First-principles data

Within PBEsol on HSE06 geometries, hafnium-site magnesium neighboring hafnium-site scandium (MgHf–ScHf) in ferroelectric orthorhombic HfO₂ (charge 0, spin 1/2, about C1 symmetry, nucleus: Hf with 7 O at 2.07 to 2.23 Å, 2.12 Å from the atom with the most spin) (remark: a lower, rearranged state exists; the electron may be partly the host's own; the isotropic part lacks core polarization) is found to have an A_iso(¹⁷⁷Hf) of -14.5 MHz and a ¹⁷⁷Hf anisotropic hyperfine parameter b (A∥ = a + 2b) of -0.45 MHz.